Calculated properties

* Pd4Ni5 in I4/mmm, (110) surface, 11.0 Å film: hybrid DFT (HSE06) (remark: doubtful: it includes the strain energy of another functional's geometry) surface energy 1.0 J/m²
* InRhO3 in Pnma, (001) surface, 7.9 Å film: DFT (r2SCAN) surface energy 1.7 J/m²
* Sc4Co2Au in R-3m, (0001) surface, 7.1 Å film: DFT-LDA (remark: doubtful: it includes the strain energy of another functional's geometry) surface energy 1.4 J/m²
* monoclinic MoW4Ta(001) surface in #11, 15.5 Å thick layer: DFT (PBEsol) surface energy 3.5 J/m²
* Ba2AuP in Fm-3m, (110) surface, 13.8 Å film: DFT (r2SCAN) surface energy 0.6 J/m²
* CaY2As2 in P4/mbm, (100) surface, 7.8 Å film: DFT (r2SCAN) surface energy 1.4 J/m²
* trigonal CoIr2Ru3(10-10) surface in #164, 4.6 Å thick layer: BEEF-vdW (remark: doubtful: it includes the strain energy of another functional's geometry) surface energy 2.8 J/m²
* Ag2Cu3 in R-3m, (0001) surface, 10.7 Å film: EAM (force field) surface energy 0.9 J/m²
* tetragonal AlY8(101) surface in #139, 8.7 Å thick layer: DFT (PBEsol) surface energy 1.2 J/m²
* monoclinic Mo4W2NbTa2(100) surface in #12, 19.3 Å thick layer: vdW-DF-cx (remark: doubtful: it includes the strain energy of another functional's geometry) surface energy 3.8 J/m²
* AlGeP in P3m1, (11-20) surface, 3.9 Å film: DFT-LDA (remark: doubtful: it includes the strain energy of another functional's geometry) surface energy 0.9 J/m²
* tetragonal Zn2Ca2Sr(100) surface in #139, 9.8 Å thick layer: DFT (PBEsol) surface energy 0.5 J/m²
* orthorhombic Ni3Fr2Te4(110) surface in #69, 11.4 Å thick layer: BEEF-vdW (remark: doubtful: it includes the strain energy of another functional's geometry) surface energy 0.5 J/m²
* Pt5Ge2 in C2/c, (100) surface, 10.7 Å film: hybrid DFT (HSE06) (remark: doubtful: it includes the strain energy of another functional's geometry) surface energy 1.1 J/m²
* monoclinic NiCuSrF6(100) surface in #5, 10.8 Å thick layer: DFT (r2SCAN) surface energy 0.6 J/m²
* Bi3AsTe3 in P21/m, (010) surface, 4.3 Å film: DFT (r2SCAN) (remark: doubtful: it includes the strain energy of another functional's geometry) surface energy 0.2 J/m²
* tetragonal RuNiLaGe2(100) surface in #119, 10.2 Å thick layer: DFT (r2SCAN) surface energy 1.5 J/m²
* hexagonal NiPdCo2(11-20) surface in #187, 6.4 Å thick layer: HISS (remark: doubtful: it includes the strain energy of another functional's geometry) surface energy 1.1 J/m²
* monoclinic Tl2MgCl4(100) surface in #12, 11.6 Å thick layer: MS0 (remark: doubtful: it includes the strain energy of another functional's geometry) surface energy 0.1 J/m²
* hexagonal AlZn3Sc2(10-10) surface in #194, 4.5 Å thick layer: rev-vdW-DF2 (remark: doubtful: it includes the strain energy of another functional's geometry) surface energy 1.5 J/m²
* tetragonal CuBaSeF(100) surface in #129, 8.3 Å thick layer: DFT (r2SCAN) surface energy 0.5 J/m²
* hexagonal NiCo2Ir(11-20) surface in #187, 7.8 Å thick layer: hybrid DFT (HSE06) (remark: doubtful: it includes the strain energy of another functional's geometry) surface energy 2.0 J/m²
* hexagonal In3PdIr2Mg3(10-10) surface in #189, 19.9 Å thick layer: hybrid DFT (HSE06) (remark: doubtful: it includes the strain energy of another functional's geometry) surface energy 1.3 J/m²
* trigonal AlTaN2(11-20) surface in #156, 6.2 Å thick layer: HSEsol (remark: doubtful: it includes the strain energy of another functional's geometry) surface energy 1.3 J/m²
* MnSe in P63mc, (10-10) surface, 10.8 Å film: DFT (PBEsol) (remark: not the ground state) surface energy 0.4 J/m²
* tetragonal WHf2Si2(101) surface in #127, 13.0 Å thick layer: optPBE-vdW (remark: doubtful: it includes the strain energy of another functional's geometry) surface energy 2.6 J/m²
* monoclinic ordered CdS0.4Se0.4Te0.2(010) surface in #8, 4.3 Å thick layer: r²SCAN+SOC (remark: doubtful: it includes the strain energy of another functional's geometry) surface energy 0.3 J/m²
* tetragonal Ir4Sc2Mg2B(101) surface in #139, 9.4 Å thick layer: DFT (r2SCAN) surface energy 1.7 J/m²
* tetragonal VCs2F4(001) surface in #139, 14.6 Å thick layer: hybrid DFT (HSE06) (remark: not the ground state) surface energy 0.1 J/m²
* cubic InPd2Mn(110) surface in #225, 6.7 Å thick layer: AM05 (remark: doubtful: it includes the strain energy of another functional's geometry) surface energy 1.4 J/m²
* monoclinic Ti8C2N3(110) surface in #12, 10.2 Å thick layer: hybrid DFT (HSE06) (remark: doubtful: it includes the strain energy of another functional's geometry) surface energy 2.6 J/m²
* tetragonal HgAg2SiSe4(100) surface in #121, 5.8 Å thick layer: DFT (PBEsol) surface energy 0.4 J/m²